Computed values

In₂O₃ (amorphous), O atom (bonded to 4 In; 3.32 Å from the defect) at two interstitial H from a split H2 (charge 0; as one H on metal and a hydroxyl; the metals nearest to either H are In at 1.9 Å, In at 2.1 Å, In at 2.6 Å, In at 2.6 Å and In at 3.1 Å) / LAK on r2SCAN geometries (remark: such values missed their lab check; a learned potential made the glass; includes a lasting rearrangement of the glass; the sign means little, as η is near 1) / electric quadrupole coupling constant C_Q of the O-17 nucleus: 1.69 MHz
aqueous reaction H2O2 + H16Ge10 (SMILES [GeH2]1[GeH]2[GeH2][GeH]3[GeH2][GeH]1[GeH2][GeH]([GeH2]2)[GeH2]3) → H2O + H16Ge10O (SMILES [O]1[GeH2][GeH]2[GeH2][GeH]3[GeH2][GeH]1[GeH2][GeH]([GeH2]2)[GeH2]3), undissociated species, c = 1 mol/L, pure H2O as implicit solvent only / PBE0-D3(BJ)/SMD//B3LYP-D4 (remark: checked against only a few measurements) / reaction free energy at 25 °C: -309.8 kJ mol⁻¹
In_3 cluster on a 1T-HfS₂ monolayer, energetically preferred 3D or upright adsorption geometry / r2SCAN+rVV10 / shortest In-In distance in the cluster: 3.13 Å / d_min to surface S: 2.66 Å / sum of the Bader charges of the cluster atoms: 1.69 e / Hirshfeld net spin population N↑ − N↓ of the cluster: 0.0 Bohr magnetons / adhesion energy relative to the free cluster frozen in its supported geometry (positive = bound): 2.40 eV
ordered Hf₀.₅Zr₀.₅O₂ [Pc], V_O-La_Zr pair, polar orthorhombic phase, alternating Hf/Zr (001) layers, charge state -3, O site coordinated by 2 Zr (2.04–2.16 Å) and 1 Hf (2.13 Å) / DFT-r2SCAN (remark: the vacancy's electrons may be shared out unevenly) / ⟨q_Bader⟩ over 2 O atoms at 3.0 Å from the defect centre: -1.35 e / O Bader charge (one atom, 3.1 Å from the defect center): -1.35 e / O Bader charge (one atom, 3.3 Å from the defect center): -1.37 e / Hf Bader charge (one atom, 3.3 Å from the defect center): 2.53 e / Hf Bader charge (one atom, 3.4 Å from the defect center): 2.50 e / O Bader charge (one atom, 3.4 Å from the defect center): -1.33 e